When the (110) surface of TiPdNiSn [F-43m] (11.0 Å film) is calculated with WC, the density of states within about 0.2 eV of the Fermi level is 0.895 states/eV per atom.
When cadmium on the indium site (CdIn) in ordered In0.5Ga0.5P [R-3m, no. 166] (1/8 substitution) is calculated with r²SCAN (remark: doubtful: the moment doesn't fit the electron count, so bands are partly filled on this k-mesh), the net spin moment of the cell is 0.556 μB and the largest spin moment on one atom is 0.052 μB.
We ran r²SCAN on a neutral silicon antisite on the cobalt site (SiCo) in Hf3Co2Ni4Si6 [C2/m, no. 12] (45-atom simulation cell) and found that its mean outward shift of the defect site's first shell of neighbours is 0.134 Å and its largest shift of a host atom is 0.143 Å.
When the (0 1 0) surface of HfNb2MoC4 [C2/m, no. 12] (6.3 Å slab) is calculated with HSE, the work function is 3.88 eV.